We ran DD-PBE0 on HSE06 geometries on Hf-site Ag in monoclinic hafnia (charge 0, spin 1/2, about C1 symmetry, nucleus: Hf with 7 O at 2.04 to 2.26 Å, 2.1 Å from the atom with the most spin) (remark: the isotropic part lacks core polarization) and found that its isotropic ¹⁷⁷Hf hyperfine coupling a is -19.0 MHz and its axial ¹⁷⁷Hf hyperfine coupling b (A∥ = a + 2b) is -0.80 MHz.

When substitutional Mg on the Ga site at the P core of the Lomer edge dislocation in GaP (gallium phosphide) [#216] (Burgers vector 1/2⟨110⟩, line along ⟨110⟩, glide plane (001), core structure: 5/7 ring, one defect per 15.4 Å of line) is calculated with HSE06 on r2SCAN geometries (remark: not checked against measurements; the crystal between the cell's cores is strongly sheared), the most stable charge state (at the core, Fermi level at mid-gap) is -1 e and the most stable charge state (in the bulk, Fermi level at mid-gap) is -1 e.

When gas-phase silyl group transfer between RuF5 and SiHCl3 producing Ru(SiCl3)F4 and HF is calculated with r2SCAN-D4//ωB97X-D3(BJ) (remark: not checked against measurements; a species has a lower, rearranged form), the reaction enthalpy at 298 K is -117.1 kJ/mol.

When tetragonal (P42/nmc) Hf0.75Zr0.25O2 with Ge on 3.12% of the cation sites (stress-free, one quasi-random Hf23Zr8GeO64 cell) is calculated with r2SCAN+rVV10, the effective coordination number of Ge is 4.0, the mean bond length of Ge is 1.791 Å, the effective coordination number of Hf is 6.5, the mean bond length of Hf is 2.133 Å, the effective coordination number of Zr is 6.7 and the mean bond length of Zr is 2.151 Å.

We ran binary-encounter-Bethe (BEB) theory on Hartree-Fock orbitals with an ωB97M-V threshold on gaseous InMe2(OMe) (name: methoxodimethylindium) (remark: this method missed its lab check) and found that its peak total electron-impact ionization cross section is 14.9 Å².

We ran B2GP-PLYP-D3(BJ)//ωB97X-D3(BJ) on the gas-phase dissociation SbMe2(OiPr) → SbMe2 + OiPr (remark: not checked against measurements) and found that its bond dissociation energy at 0 K is 3.08 eV.

When the etch step (*N)2(*NH)SiCl + HCl(g) + H2O(g) → (*N)(*NH)SiCl2 + *NH + H2O(g) (HCl breaking the Si-N back bond (to *N), with H2O as the proton's relay) on β-Si3N4(0001) with 6.0 × 10¹⁴ Cl/cm² and 6.0 × 10¹⁴ NH/cm² (1.50 nm² cell) is calculated with HSE06-D3(BJ)//r2SCAN+rVV10 with a ωB97M-V cluster correction (remark: not checked against measurements), the co-adsorption energy of both molecules before reaction (negative if bound) is -0.51 eV.

When a silicon dangling bond back-bonded to three silicon atoms near the interface of HfO2 with Si(001) (0.7 Å into the Si from interface 2, the lower (001) face of Si against HfO2, total charge 0, reaction: Si• + H2S → Si-SH + H) is calculated with HSE (remark: one path at one site in one model; the released atom ends up bonded, not free; not checked against measurements), the energy of the final state relative to the neutral dangling bond alone and H2S in the gas is -0.20 eV.

When Si-site vanadium neighboring C-site P in 4H-silicon carbide (4H polytype, charge 0, C3v symmetry) is calculated with PBEsol at r2SCAN's lattice, the mean distance from P to 3 Si neighbours (for the defect's P) is 2.165 Å.

We ran r2SCAN on HSE06 geometries on K on Zn's site in wurtzite ZnO [P63mc] (charge 0, spin 1/2, about Cs symmetry, nucleus: Zn with 4 O at 1.95 to 1.98 Å, 4.67 Å from the atom with the most spin, mean of 2 alike) (remark: the isotropic part lacks core polarization) and found that its isotropic ⁶⁷Zn hyperfine coupling a is -4.58 MHz and its axial ⁶⁷Zn hyperfine coupling b (A∥ = a + 2b) is 0.56 MHz.

We ran ωB97X-D3(BJ) on gaseous MnCp(CO)2(PH3)⁺ (doublet, cation of: dicarbonyl(cyclopentadienyl)(phosphine)manganese) and found that its largest C-Mn-P angle is 95 degrees and its Cp-Mn-P angle is 125 degrees.

When an In atom (bonded to 4 O; to 5 O without the defect; 2.49 Å from the defect) at an O vacancy with one H 2.5 Å away (charge -1; as H on metal; the missing O was bonded to 3 In; the metals nearest to the vacant site are In at 1.7 Å, In at 2.0 Å, In at 2.5 Å, In at 3.3 Å and In at 4.0 Å) in In2O3 with an amorphous structure is calculated with LAK on r2SCAN geometries (remark: such values missed their lab check, which had only other elements; a learned potential made the glass; it may ionize in a larger cell; metals trap two of the electrons, and in HSE06 such forms are almost never as stable as charge +1), the quadrupole coupling C_Q of ¹¹⁵In is 268 MHz.

We ran optB88-vdW//rev-vdW-DF2 on *Ir(CH2CHCH2)3 → *Ir(CH2CHCH2)2(CH2CHCH) + *H over Ir(100) (remark: the same calculation in rev-vdW-DF2 missed its lab check) and found that its activation barrier from the adsorbed reactant is 0.60 eV and its energy of the transition state relative to the gas-phase reactant is -1.19 eV.

We ran GGA-PBEsol on the band of the Si-O stretch of OH bonded to Si (mixed with the bend of OH bonded to Si; motion of the slab's own bonds; the lower in wavenumber of 2 such; 2 modes per cell) at the reacting site before the step O-SiMe3* + ZrCp(NMe2)3 → O-Zr(C5H5)(NMe2)2* + SiMe3(NMe2) (earlier: SiMe3(NMe2) binds at O-H and loses NMe2 as HNMe2) on α-cristobalite SiO2(101) with 4.9 single silanols per nm² (1.6 nm² cell) (remark: not checked against measurements; rough, from few k-points) and found that its infrared intensity (per cell, summed over both in-plane directions) is 300 km/mol.

We ran r²SCAN on an unsupported 2.23-nm-thick nanosheet with (100) faces, made of TaC (tantalum carbide) [#225] (10 atomic layers) and found that its relaxed interlayer spacing (layers 1 and 2 from the top) is 2.207 Å, its relaxed interlayer spacing (layers 2 and 3 from the top) is 2.217 Å and its relaxed interlayer spacing (layers 3 and 4 from the top) is 2.237 Å.

When AlH2(CH3)* dissociation to AlH2* + CH3* on Ni2Al3(10-11)-Al is calculated with RPBE//rev-vdW-DF2, the activation barrier from the adsorbed reactant is 0.84 eV and the energy of the transition state relative to the gas-phase reactant is -1.08 eV.

We ran ωB97M-V/SMD//B3LYP-D4 on the aqueous cleavage of the Si-Si bond of Si(SiH3)3-SiH3 (a cluster model of silicon) by acid hydrolysis with H3O⁺ (3 further explicit waters, etchant at 1 mol/L, dissociative path) (remark: this method missed its lab check; the change with temperature is unreliable; probably too high, as the hydronium must stay beside the bond) and found that its Gibbs energy barrier at 80 °C (largest rise from the reactants or any minimum reached first) is 221.8 kJ/mol, its log10 of the Eyring rate per bond in s⁻¹ (80 °C, 1 mol/L of etchant) is -19.9, its Gibbs energy barrier at 160 °C (largest rise from the reactants or any minimum reached first) is 235.2 kJ/mol and its log10 of the Eyring rate per bond in s⁻¹ (160 °C, 1 mol/L of etchant) is -15.4.

When Zn on Ta's site in Ta4N3 [I4/mmm] (vacancy-ordered rock-salt structure, the lowest of the inequivalent sites) is calculated with optB86b-vdW on r2SCAN geometries (remark: not checked against measurements), the solution energy (against bulk Zn and bulk Ta) is 1.85 eV.

When SiH3 on Si-terminated NiSi2(111) with 8.7 Cl atoms per nm² preadsorbed (1.15 nm² cell) is calculated with rev-vdW-DF2 (remark: the surface itself rearranges; the layer rearranges into a higher form than its reference, and a lower one may exist; an adsorbed state may be short-lived), the shortest bond from adsorbate Si to surface Si is 2.38 Å and the Si-H bond length within the adsorbate is 1.49 Å.

We ran HISS on interstitial O in amorphous In-Ga oxide (In:Ga = 1:1) (at a site where it rests at charge 0 as a peroxide ion, with O bonded to Ga at 2.00 Å, In at 2.16 Å, and O bonded to In at 2.22 Å, In at 2.34 Å, In at 2.53 Å) (remark: a learned potential made the glass; not checked against measurements, and a related check on crystals missed; one site in one model; includes a lasting rearrangement of the glass) and found that its transition level below conduction band (0/-2) is 1.73 eV and its transition level above valence band (0/-2) is 1.99 eV.

We ran DFT-LDA on AlN:Ca,Ti (8.33 and 8.33 cat%, respectively), layered hexagonal structure with the layers fixed flat (clamped to the wurtzite phase's (0001) plane at +1% biaxial strain, one quasi-random Al40Ca4Ti4N48 cell) (remark: not checked against measurements) and found that its lattice constant a is 3.194 Å and its lattice constant c is 4.365 Å.

We ran DD-PBE0 on HSE06 geometries on Ga-site Pd in GaN (gallium nitride) (charge 0, spin 3/2, about C3v symmetry, nucleus: Ga with 4 N at 1.94 to 1.95 Å, 3.21 Å from the atom with the most spin, mean of 3 alike) and found that its quadrupole coupling eQVzz/h of ⁶⁹Ga is 4.01 MHz and its net spin on the atom (in its Voronoi cell) is 0.005 electrons.

When H_i near the interfaces of the Hf0.5Zr0.5O2/SiO2/Si(001) stack (2.3 Å into the amorphous Hf0.5Zr0.5O2 from interface 2, the first interface of SiO2 with Hf0.5Zr0.5O2, bonded to 1 O at charge +1, bonded to 2 Hf at charge -1, Fermi level at the VBM of Si, against H2 molecules) is calculated with r²SCAN (remark: one site in one model; not checked against measurements), the formation energy (charge -1) is 0.47 eV.

We ran HSE on an O-site vacancy neighboring Ga-site Ca in monoclinic gallium(III) oxide (charge +2, spin 1/2, on the Ga site with 4 O at a mean 1.84 Å and the O site with 3 Ga at a mean 1.91 Å, about C1 symmetry, nucleus: Ga with 6 O at 1.92 to 2.08 Å, 2.06 Å from the atom with the most spin) (remark: the isotropic part lacks core polarization) and found that its isotropic ⁶⁹Ga hyperfine coupling a is -47.9 MHz and its axial ⁶⁹Ga hyperfine coupling b (A∥ = a + 2b) is -0.26 MHz.